Computed values

w-aluminium nitride, oxygen substitutional on nitrogen paired with a carbon substitutional on nitrogen, charge -1, spin 1/2, about Cs symmetry, nucleus: Al with 4 N at 1.86 to 1.91 Å, 3.11 Å from the atom with the most spin, mean of 2 alike | HSE06 (remark: this charge is never the stable one) | quadrupole coupling eQVzz/h of ²⁷Al: -3.37 MHz | field-gradient asymmetry η: 0.59 | net spin on the atom (in its Voronoi cell): 0.011 electrons | net s spin on the atom (in its PAW sphere): 0.003 electrons | net p spin on the atom (in its PAW sphere): 0.003 electrons | net d spin on the atom (in its PAW sphere): 0.001 electrons